Calculated properties

formula  symmetry  case  functional  remark  result
AlH(CH3)2* → AlH(CH3)* + CH3* on CO-precovered (6.6 nm⁻²) Al/Co-terminated CoAl(110)  -  cell cross-section 0.91 nm^2  rev-vdW-DF2  the layer rearranges into a higher form than its reference, and a lower one may exist  stretched Al-C bond length in the TS geometry (bond breaking) 2.85 Å; ν_imag of the transition state (magnitude, slab frozen) 38 1/cm; q_Bader(ads) at the TS 0.07 e; zero-point energy correction to the forward activation energy -0.01 eV
monoclinic hafnia  P21/c  complex of Al on the Hf site and La on the Hf site, charge -1, spin 1/2, about C1 symmetry, nucleus: O with 1 O at 2.11 Å and 3 Hf at 2.12 to 2.15 Å, 2.11 Å from the atom with the most spin  DFT-HSE06  this charge is never the stable one  ¹⁷O A-tensor eigenvalue of smallest magnitude 3.12 MHz; principal component of A(¹⁷O) with the second-largest magnitude 3.60 MHz; ¹⁷O HFC principal value A_ii (greatest in magnitude) -235 MHz; core contribution to the ¹⁷O Fermi contact term 68.0 MHz
GaMe3 adsorbed on amorphous Ta2O5 with 4.7 OH per nm²  -  adsorbed without dissociation, 0.79/nm²  r²SCAN+rVV10  one small patch, and a learned potential made the glass; the surface is metastable, as it has a lower form  Bader net charge on the adsorbed molecule or its fragments -0.01 e; vacuum energy level shift on adsorption 0.58 eV
3C-gallium phosphide  -  Au on the Ga site, charge state +1, total spin 3/2, approximate point group Td (-43m)  r²SCAN on HSE06 geometries  the ground state is unsure  net spin magnetization summed over all Au sites 0.47 electrons; net spin magnetization summed over all Ga sites 0.28 electrons; net spin magnetization summed over all P sites 2.25 electrons
a Ga vacancy near the interface of pseudomorphic Al0.5Ga0.5N on GaN(0001)  -  3.5 Å into the Al0.5Ga0.5N from interface 2, the N face, (000-1), of GaN against Al0.5Ga0.5N, at a site bonded to 4 N  HISS  one site in one model; a metastable level in HSE06; a broken-symmetry spin state; the same calculation in HSE06 missed its lab check  (+1/0) charge transition level above the VBM of GaN 1.23 eV
O dangling bond (backed by one Si) near the interface of SiO2 on Si(110)  -  5.7 Å into the amorphous SiO2 from interface 1, total charge 0, reaction: O-H + H′2 → O-H′ + HH′  HISS  one path at one site in one model; the same calculation in HSE06 missed its lab check  activation energy of the forward reaction 3.00 eV; E_TS − E_FS 3.00 eV; ΔE_rxn 0.00 eV
(2×1)-reconstructed Si(100) surface with one Si–NH2 and one Si–H per dimer, all Si–NH2 on the same side of the row  -  O atom (in CO2; bonded to C) of reacted CO2 (inserted into a surface Si-Si bond), adsorbed at an areal density of 0.85/nm²  r²SCAN on r²SCAN+rVV10 geometries  other products may be lower  O Bader charge (ground state) -1.16 e
an S vacancy with added N near the interface of amorphous HfO2 on monolayer MoS2  -  1.5 Å into the monolayer MoS2 from interface 1  HSE06+D3(BJ)  one site in one model  total spin moment in charge state -1 0.00 μ_B; d(N–Mo), shortest bond of the N atom, q = -1 1.997 Å; IAO partial charge on N (charge state -1) -0.69 e
rhombohedral perovskite LAO  -  Sb on the Al site, spin state with total moment 0 μB for defect charge +2 and 1 μB for defect charge +1  DFT-r2SCAN  one charge is never the lowest (negative U); from an extrapolated curve; such values missed their lab check  reorganisation energy λ for q = +1, starting at the q = +2 equilibrium geometry 1.51 eV; Huang–Rhys factor for lattice relaxation after the charge-state change +2 → +1, evaluated in charge state +1 23
S on C's site near the interface of SiO2 on the polar faces of 4H-SiC  -  1.2 Å into the 4H-SiC from interface 1, the Si face, (0001), of 4H-SiC against SiO2, at a site bonded to 4 Si  TASK  one site in one model; a metastable level in HSE06; the same calculation in HSE06 missed its lab check  ε(+2/+1) − E_VBM, 4H-SiC 2.36 eV; ε(+1/0) − E_VBM, 4H-SiC 2.30 eV
clean α-quartz SiO2(0001) with siloxane-bridge termination  -  etch step (*O)SiF3 + HF(g) → *OH + SiF4(g) (HF breaking the last Si-O back bond; once the site has reacted with 3 HF), supercell cross-section 1.44 nm²  transition-state theory on HSE06-D3(BJ)//r²SCAN+rVV10 with a CCSD(T) cluster correction  r2SCAN+rVV10 missed its lab check on barriers  log10(r/s⁻¹) for barrier crossing per vacant site from the gas at 1 Torr and 25 °C -13.5; log10(r/s⁻¹) for barrier crossing per vacant site from the gas at 1 Torr and 250 °C -6.8; log10(r/s⁻¹) for barrier crossing per vacant site from the gas at 1 Torr and 600 °C -3.2; common logarithm of the rate coefficient in s⁻¹ for crossing the barrier from the adsorbed state at 25 °C -6.0
reaction of adsorbed Si2H6 with adsorbed chlorine to form adsorbed SiH3SiH2 and adsorbed HCl on Ni/Si-terminated NiSi(111) carrying 6.9 preadsorbed Cl atoms per nm²  -  cell cross-section 1.16 nm^2  harmonic transition-state theory on optB88-vdW//rev-vdW-DF2  the same calculation in rev-vdW-DF2 missed its lab check on clean surfaces' barriers; the surface itself rearranges  log10 of the site-normalized backward rate constant in s⁻¹ at unit coverages, 300 °C 1.5